Calculated properties

[MACE-MPA-0 (machine-learned potential)] Cd3Hg3Se5Te [P3m1]: incompressibility = 38 GPa